First-principles data

PBE+D3(BJ) predicts that Al4Se3S (space group P3m1) (remark: doubtful) has a volume of 23.7 Å³/atom.

DFT-PBEsol predicts that LaPrZn6Si4 (space group P6/mmm, #191) (-2.4% biaxial strain in the (0001) plane) has a volume of 16.9 Å³/atom.